Within r2SCAN meta-GGA, an O atom (bonded to 3 In and 1 Ga at 2.06 to 2.30 Å) in amorphous InGaZnO4 of low density (5.24 g/cm³) (defect-free, quenched sample 5) (remark: such values missed their lab check; a learned potential made the glass) is found to have a ¹⁷O QCC (C_Q) of 2.53 MHz and a η (EFG) of 0.39.